First-principles data

Calculations on a neutral Ta interstitial in Hf$_{2}$Ta$_{2}$SSe$_{7}$ (P3m1) (36-atom simulation cell, with respect to the elemental phases) with rev-vdW-DF2 (remark: doubtful: it includes the strain energy of another functional's geometry) yield a formation energy of 1.1 eV.
Calculations on Zr$_{6}$ON (P312) with MACE-MPA-0 (machine-learned potential) yield a bulk modulus of 131 GPa.
Calculations on CsGaO$_{2}$ (C2/m) with PBEsol yield a volume of 15 Å³ per atom.
With r2SCAN, we obtain for Zr$_{2}$O (P4$_{2}$/mnm) a lattice constant a of 5.406 Å, a lattice constant c of 3.291 Å, a density of 6.853 g/cm³, a mean distance to the nearest neighbour of 2.209 Å and a mean distance from Zr to its 3 nearest neighbours of 2.273 Å.
Calculations on a two-dimensional structure of InSnTe with SG4 yield a calculated widest gap near the Fermi level of 0.280 eV and a calculated gap between filled and empty levels of 0.280 eV.
With PBEsol, we obtain for K₂Al₂SeSTe₂ (No. 5) (remark: doubtful: the cell and its end members may not have kept one structure) an energy of mixing from KAlSTe and KAlSeTe in the I212121 structure of -1.263 meV/atom.
With optPBE-vdW, we obtain for Ba$_{2}$Cu$_{3}$O$_{5}$(100) (Cmmm) (film 7.9 angstroms in thickness) a density of states within about 0.2 eV of the Fermi level of 0.783 states/eV per atom.
Calculations on a neutral Ti-on-In antisite in Ti2WIn (P4/mmm) (32-atom cell) with r2SCAN yield a density of states within about 0.4 eV of the Fermi level of 0.743 states/eV per atom.
Calculations on Ge incorporated on the Sb sublattice in La$_{3}$SbO$_{3}$ (C2/m) (Ge doping level: 25%) with PBEsol (remark: doubtful) yield a calculated widest gap near the Fermi level of 0.257 eV.
With r2SCAN, we obtain for the (001) surface of MoNi3 (Pmmn) (4.4 Å film) a density of states within about 0.2 eV of the Fermi level of 0.664 states/eV per atom.
With r2SCAN, we obtain for the (100) surface of Ca2Zn3 (P4/mbm) (10.6 Å film) a surface energy of 0.6 J/m².
Calculations on Mg$_{2}$Cd$_{3}$S$_{5}$(100) (I-4m2) (film 8.2 angstroms in thickness) with WC yield an ionization energy of 6.1 eV.
Calculations on Sr incorporated on the Ca sublattice in CaSc$_{2}$Pt$_{3}$ (P4/mmm) (substituted fraction x = 1/4) with PBEsol yield a substitution energy of 0.5 eV.
Calculations on a neutral Fr vacancy defect (4-fold site) in Fr$_{4}$IrO$_{4}$ (C2/m) (supercell of 36 atoms) with PBEsol (remark: not the ground state; doubtful: the cell isn't fully relaxed) yield a calculated widest gap near the Fermi level of 0.306 eV and a calculated gap between filled and empty levels of 0.000 eV.
With HSE06, we obtain for N substituting for O in Ra2YOsO6 (Fm-3m) (1 in 18) (remark: not the ground state) a calculated gap between filled and empty levels of 0.686 eV, a net spin moment of the cell of 6 μB and a largest spin moment on one atom of 2.176 μB.
Calculations on ScRuNiSi$_{2}$(100) (I-4m2) (film 5.8 angstroms in thickness) with r2SCAN yield a density of states within about 0.2 eV of the Fermi level of 0.572 states/eV per atom.
Calculations on TaGeSb(100) (P4/nmm) (film 7.4 angstroms in thickness) with HISS+SOC yield a density of states within about 0.2 eV of the Fermi level of 0.559 states/eV per atom.
With r2SCAN, we obtain for neutral Cu in an interstitial position in BaFeS$_{2}$O$_{8}$ (P-3) (supercell of 36 atoms) a largest shift of a host atom of 0.107 Å.
With HSE06, we obtain for Ge incorporated on the Al sublattice (site 1 of 3) in GaAl$_{2}$Sb$_{3}$ (P2) (substituted fraction x = 1/8) a calculated widest gap near the Fermi level of 0.591 eV and a calculated gap between filled and empty levels of 0.000 eV.
Calculations on the (010) surface of Mg2Pb2Se3Te (P1) (4.2 Å film) with r2SCAN yield an ionization energy of 5.4 eV.
Calculations on WPt5Cu4 (P4/mmm) with EAM (force field) (remark: without LO-TO splitting) yield a highest zone-center phonon of 234 cm⁻¹.
Calculations on CaZn$_{4}$Al$_{2}$(101) (I4/mmm) (film 4.1 angstroms in thickness) with HSE06 yield a density of states within about 0.2 eV of the Fermi level of 0.447 states/eV per atom.
With PBEsol+DMFT, we obtain for Mo incorporated on the Ge sublattice in Fe$_{13}$Ge$_{3}$ (Pm-3m) (substituted fraction x = 1/6) a largest lasting moment of a d shell in the paramagnet of 2.388 μB and a largest instantaneous moment of a d shell of 2.648 μB.
Calculations on TaMoNiAl (F-43m) with MACE-MPA-0 (machine-learned potential) yield a volume of 15 Å³ per atom.
Calculations on Sc$_{2}$Pd$_{2}$Ge$_{3}$(010) (Cmcm) (film 8.8 angstroms in thickness) with HSEsol yield a work function of 4.6 eV.
With r2SCAN+D3(BJ), we obtain for Zr$_{3}$TaTe$_{8}$ (R-3m) a volume of 31 Å³ per atom.
With r2SCAN+rVV10, we obtain for a two-dimensional structure of o-SiP$_{2}$ (Pnma) (2-layer) a cleavage energy of 0.3 J/m².
With vdW-DF-cx, we obtain for Cd substituting for Ga (site 1 of 2) in AgAuGa2Se4 (I-4) (1 in 10) (remark: doubtful: it includes the strain energy of another functional's geometry) a substitution energy of 0.7 eV.
With PBEsol, we obtain for TaNb$_{2}$W$_{2}$Si$_{10}$(001) (Fmmm) (film 11.4 angstroms in thickness) a density of states within about 0.2 eV of the Fermi level of 0.529 states/eV per atom.
With PBEsol, we obtain for Au5Ag2In3 (C2/c) (remark: without LO-TO splitting) a highest zone-center phonon of 160 cm⁻¹.
With BEEF-vdW, we obtain for a neutral Pt-on-Hf antisite in HfPtNiZn (F-43m) (32-atom cell) a density of states within about 0.4 eV of the Fermi level of 0.582 states/eV per atom.
With r2SCAN, we obtain for Cu$_{2}$Mo$_{2}$O$_{7}$ (P-1) a calculated band gap of 0.6 eV.